Computed values

AlEt3 adsorbed on bare β-Si3N4(0001), coverage 0.67 per nm², reacted: split into Al (on N) and 3 × C2H5 (on Si), 3 Al-C bonds opened by HSE06-D3//r2SCAN+rVV10 (remark: not checked against measurements; counts from the monomer, though the vapour can be largely dimers; the surface is metastable, as it has a lower form; other products may be lower) -> reactive adsorption energy relative to the gas-phase molecule (negative = exothermic) -8.80 eV
SiH2(NEt2)2 adsorbed on Ge(100)-(2×1), with one OH and one H on each dimer, and every OH on the same side of the row, coverage 0.39 per nm², reacted: split into SiC8H22N2O (with OH from the surface, unbound) and H (on Ge), 1 Si-H bond opened by r2SCAN+rVV10 (remark: not checked against measurements; other products may be lower) -> reactive adsorption energy relative to the gas-phase molecule (negative = exothermic) -1.85 eV
HBr on hydroxylated MgO(111) bearing 13.1 bridging OH groups per nm², coverage 1.09 per nm², reacted: split into Br (unbound) and H (on O), 1 Br-H bond opened by RPBE-D3//r2SCAN+rVV10 (remark: not checked against measurements; other products may be lower) -> reactive adsorption energy relative to the gas-phase molecule (negative = exothermic) -1.34 eV
SiH2(NEt2)2 adsorbed on chlorinated rutile TiO2(110), with 2.6 terminal Cl and 2.6 bridging Cl per nm², coverage 0.44 per nm², reacted: its Si on 1 O, rearranged, and in the adsorbate 1 Si-H bond opened and 1 N-H bond formed by rev-vdW-DF2//r2SCAN+rVV10 (remark: not checked against measurements; depends on the slab's thickness; other products may be lower) -> reactive adsorption energy relative to the gas-phase molecule (negative = exothermic) -2.77 eV